DFT results

1. Hf3ZrO8 in P-42m: HSE06 hybrid DFT calculated minimum direct band gap 6.21 eV, calculated electronic band gap Eg with SOC included 6.13 eV
2. MgSn2O5 in Cmcm: HSE06 hybrid DFT calculated minimum direct band gap 3.84 eV, ρ_calc 5.49 g/cc, energy above the lowest-energy combination of other phases 46 meV per atom
3. Bi4WO8Te in P-42m: r2SCAN meta-GGA calculated minimum direct band gap 1.18 eV
4. AlSi2C2N in P3m1: HSE06 hybrid DFT calculated minimum direct band gap 4.03 eV, ρ_calc 3.24 g/cc, energy above the lowest-energy combination of other phases 41 meV per atom
5. W15Te6Se10S14 in P-6: HSE06+D3 calculated minimum direct band gap 0.97 eV, calculated electronic band gap Eg with SOC included 0.80 eV, ρ_calc 9.08 g/cc, energy above the lowest-energy combination of other phases 35 meV per atom
6. Be2Nb2O7 in C2: HSE06 hybrid DFT calculated minimum direct band gap 4.45 eV, calculated electronic band gap Eg with SOC included 4.32 eV, ρ_calc 4.44 g/cc, energy above the lowest-energy combination of other phases 166 meV per atom
7. ordered Sn0.75Ge0.25O2 in Immm: HSE06 hybrid DFT calculated minimum direct band gap 2.84 eV
8. CuHg2CdGaTe5 in C2221: HSE06 hybrid DFT calculated minimum direct band gap 0.76 eV
9. Cd2InSbS2 in Imm2: HSE06 hybrid DFT calculated minimum direct band gap 0.87 eV, calculated electronic band gap Eg with SOC included 0.83 eV, ρ_calc 5.08 g/cc, energy above the lowest-energy combination of other phases 62 meV per atom
10. CuAlSi2As4 in I-4: r2SCAN meta-GGA calculated minimum direct band gap 1.04 eV
11. ZnGa2SnN4 in Pc: HSE06 hybrid DFT calculated minimum direct band gap 2.14 eV
12. CsTlZrTe2Se in P21/c: r2SCAN meta-GGA calculated minimum direct band gap 0.55 eV
13. BaTiTeO6 in Pmc21: HSE06 hybrid DFT calculated minimum direct band gap 3.53 eV, calculated electronic band gap Eg with SOC included 3.15 eV
14. Cu2Ta4O11 in P21/c: r2SCAN+U calculated minimum direct band gap 2.11 eV
15. CaYFeO4 in Cmc21: r2SCAN+U calculated minimum direct band gap 2.39 eV
16. CaTiVCo2Sb3 in P3m1: HSE06 hybrid DFT calculated minimum direct band gap 1.23 eV